First-principles data

Sr₃PbS₄ (No. 47) by GGA-PBEsol -> low-frequency dielectric constant 27.4
Ti₂ZrVGe₂ (No. 115) by r²SCAN (remark: without LO-TO splitting) -> highest phonon wavenumber at q = 0 (without LO–TO splitting) 329 cm⁻¹
Nb₁₀SnPb (No. 12) by WC (remark: doubtful: it includes the strain energy of another functional's geometry) -> E_mix (ref. Nb₅Sn and Nb₅Pb, both Cmmm) 0.598 meV/atom
NbSiSb (P4/nmm) by LDA -> DOS within ~0.2 eV of E_F 0.199 states/eV per atom
ordered Hf₀.₅Ti₀.₅MoSi₂ (No. 6) by GGA-PBEsol -> Θ_D (elastic) 496.7 K
NiCo₂Pt (No. 123) by SevenNet-l3i5 (machine-learned potential) -> stiffness matrix element C44 113.3 GPa, polycrystalline Poisson's ratio ν (Hill average) 0.314, longitudinal acoustic velocity (polycrystalline average) 5.289 km/s, polycrystalline shear wave velocity 2.753 km/s, Θ_D (elastic) 398.5 K
SrIn₄Bi₂ (No. 12) by r²SCAN -> volume per atom 30.1 Å³ per atom
MoGe (No. 221) by r²SCAN -> volume per atom 15.0 Å³ per atom
V2PtS2Se4 (P3m1) by rVV10 -> incompressibility 45 GPa
BiSb3Se6 (Pm) by r²SCAN+D3(BJ) -> volumetric mass density 6.269 g/cm^3, average nearest-neighbor distance ⟨d_NN⟩ 2.777 Å, unit-cell parameter a 7.060 Å, b 4.048 Å, c-axis lattice parameter 9.991 Å, β (conventional cell) 103.6 degrees
Hf2NbSe2Te4 (P3m1), +0.5% uniaxial strain along [11-20] by LDA -> volume per atom 25.4 Å³ per atom
BaAuSi (Pmma) by PET-OMAD-S (machine-learned potential) -> formation enthalpy -0.57 eV atom⁻¹